| crystal | symmetry | system | functional | remark | result |
|---|---|---|---|---|---|
| (101) surface of α-cristobalite SiO2 with a single-silanol density of 4.9 nm⁻² | - | Sn atom (bonded to 4 Cl, and to O of the surface) of intact adsorbed SnCl4, coverage 0.61 per nm² | r2SCAN on r2SCAN+rVV10 geometries | - | ground-state QTAIM charge of Sn 2.10 e; Q_Bader of Sn (final state, incl. core-hole charge) 2.28 e; core-hole-induced increase in the adsorbate's Bader electron count (overestimates CT) 0.11 |
| ruthenium aluminide | Pm-3m, cubic | Sn at the Ru position (Sn_Ru) | r²SCAN | - | Sn Bader charge -0.49 e; Sn magnetic moment 0.0 Bohr magnetons; Ω_rel 8.4 Å³; shortest Sn-Al interatomic distance 2.78 angstrom; shortest Sn-Ru interatomic distance 2.89 angstrom |
| germanium | Fd-3m, cubic | Ge-site Sn at the (111) ESF, charge 0 | r2SCAN (VASP) | - | Bader charge on Sn at the site closest to the fault plane 0.3 e; minimum Sn–Ge separation for the site nearest the fault plane 2.586 angstrom; off-site shift Δr(Sn) at the site closest to the fault 0.00 angstrom; Bader charge of Sn far from the fault 0.3 e; smallest tin–germanium separation well away from the fault 2.591 angstrom; off-center displacement of Sn far from the fault 0.00 angstrom |
| Sn adatom on free-standing h-BN monolayer containing a four-atom nanopore (one N and its three nearest neighbours) with O in place of its 6 rim atoms | - | where it lands | r2SCAN+rVV10 | - | net Bader charge of Sn 0.05 e; Hirshfeld moment on Sn 1.73 Bohr magnetons; net magnetic moment (spin) 2 Bohr magnetons; nearest-neighbour Sn–O distance 2.62 angstrom |
| bixbyite In2O3 | Ia-3 | Sn on In's site next to interstitial O, charge -1, on the In site with 6 O at 2.13 to 2.23 Å, atom: Sn with 7 O at 2.06 to 2.30 Å, part of the defect | r²SCAN | - | Sn Bader charge q (ground state) 2.50 e |
| single Sn atom on freestanding pristine monolayer 1T-PtS2 | - | where it lands | r2SCAN+rVV10 | - | net Bader charge of Sn 0.93 e; nearest-neighbour Sn–S distance 2.65 angstrom |
| gallium(III) nitride | P6_3mc, hexagonal | Sn_N at the (0001) I1 stacking fault, charge -1 | r²SCAN | - | Bader charge on Sn at the site closest to the fault plane -0.58 e; shortest interatomic distance from Sn at the site adjacent to the fault plane (closest site) 2.33 angstrom; Bader charge of Sn far from the fault -0.60 e; distance between Sn and its closest neighboring atom, far from the fault 2.33 angstrom |
| niobium metal | Im-3m, cubic | substitutional Sn solute on the Nb site at a coherent (112) twin boundary, after sliding sideways from the ideal structure | r²SCAN | - | Bader charge on Sn at the site closest to the fault plane -0.91 e; shortest interatomic distance from Sn at the site adjacent to the fault plane (closest site) 2.899 angstrom; Bader charge of Sn far from the fault -0.92 e; distance between Sn and its closest neighboring atom, far from the fault 2.939 angstrom; ΔV_rel at a site remote from the fault plane 2.8 Å³ |
| gallium antimonide | F-43m, cubic | substitutional Sn solute on the Sb site at a coherent (111) twin boundary, a rotation twin, charge -1 | r²SCAN | - | Bader charge on Sn at the site closest to the fault plane -0.03 e; shortest interatomic distance from Sn at the site adjacent to the fault plane (closest site) 2.604 angstrom; Bader charge of Sn far from the fault -0.03 e; distance between Sn and its closest neighboring atom, far from the fault 2.602 angstrom |
| alpha-stannous oxide | P4/nmm, tetragonal | oxygen–tin divacancy (V_O–V_Sn), charge 0, atom: Sn with 4 O at 2.09 to 2.32 Å, 3.8 Å from the defect | r²SCAN | - | Sn Bader charge q (ground state) 1.32 e; Sn Bader charge variation ΔQ with respect to the perfect lattice 0.00 e |
| rutile SnO2 | P42/mnm | Ta on Sn's site, charge +1, atom: Sn with 6 O at 2.04 to 2.12 Å, 3.2 Å from the defect | r²SCAN | - | Sn Bader charge q (ground state) 2.58 e; Sn Bader charge variation ΔQ with respect to the perfect lattice 0.00 e |
| zinc(II) oxide | - | In–Sn defect pair (In_Zn–Sn_Zn), charge +1, atom: Sn with 4 O at 2.06 to 2.20 Å, part of the defect | r²SCAN | - | Sn Bader charge q (ground state) 1.68 e |
| IGZO | P2/m, monoclinic | Sn–vacancy defect pair (Sn_Ga–V_O), Ga and Zn ordered in rows, charge +1, on the O site with 2 Ga at 1.88 to 2.15 Å and 2 Zn at 1.97 Å, atom: Sn with 4 O at 2.07 to 2.25 Å, part of the defect | r²SCAN | - | Sn Bader charge q (ground state) 1.52 e |
| one Sn adatom on unsupported graphene with a double vacancy whose 4 dangling bonds are each capped by one H | - | where it lands | r2SCAN+rVV10 | - | net Bader charge of Sn 0.74 e; Hirshfeld moment on Sn 0.00 Bohr magnetons; net magnetic moment (spin) 0 Bohr magnetons; nearest-neighbour Sn–C distance 2.41 angstrom |
| platinum | Fm-3m, cubic | substitutional Sn solute on the Pt site at a coherent (111) twin boundary | r²SCAN | - | Bader charge on Sn at the site closest to the fault plane 1.29 e; shortest interatomic distance from Sn at the site adjacent to the fault plane (closest site) 2.797 angstrom; Bader charge of Sn far from the fault 1.31 e; distance between Sn and its closest neighboring atom, far from the fault 2.792 angstrom; ΔV_rel at a site remote from the fault plane 3.7 Å³ |
| Sn_Ta in a-Ta50N32O18 | - | mean over sites | r²SCAN | a learned potential made the glass | net Bader charge of Sn 0.38 e; Bader volume of Sn 17.1 Å³; μ(Sn) 0.0 Bohr magnetons; nearest-neighbor distance of Sn 2.22 angstrom |